Computed values

ZnSiO3 (R32) was studied in LDA (remark: doubtful), where its direction-averaged hole mass mh (harmonic mean) equals 1.329 m_e.
Within MACE-MPA-0 (machine-learned potential), Co3GePd3Si2 (P-6, no. 174) (remark: without LO-TO splitting) is found to have a highest-frequency Γ mode without LO–TO splitting of 353 cm⁻¹.
Within LDA, GaInN2 (P3m1, no. 156) is found to have a lowest ω_opt(Γ) (< 0 if imaginary) of 103.8 cm⁻¹.
Within PBEsol, WPN3 (Amm2) is found to have a volume per atom of 13.3 Å³/atom.
Within PBE, AlIn4N6Sc (Cm, no. 8) (+1% uniaxial strain along [100]) is found to have a maximum first-shell bond length around aluminum of 2.002 Å and a mean lateral strain ε_lat of -0.309 %.
Within PBE, B5CoNd3P2 (Cmcm, no. 63) is found to have a volume per atom of 14.0 Å³/atom.
CoFe4Mn3 (C2/m, no. 12) was studied in RPBE (remark: doubtful), where its magnetic moment per atom equals 1.70 μ_B/atom.
Within MACE-MPA-0+D3(BJ) (machine-learned potential), LaSc2LuO6 (R3) is found to have an E_f of -3.78 eV per atom.